{"compound": "monoclinic ZrO2", "system": "substitutional N on the O site (NO), charge +2, spin 1/2, on the O site with 3 Zr at a mean 2.09 Å, about C1 symmetry, nucleus: Zr with 7 O at 2.03 to 2.29 Å, 3.12 Å from the atom with the most spin", "method": "r2SCAN on HSE06 geometries", "remark": "the isotropic part is numerically unsure by about 3 MHz; the isotropic part lacks core polarization; in a test radical the isotropic part was over 25% off the all-electron value", "a_iso(⁹¹Zr) [MHz]": -17.5}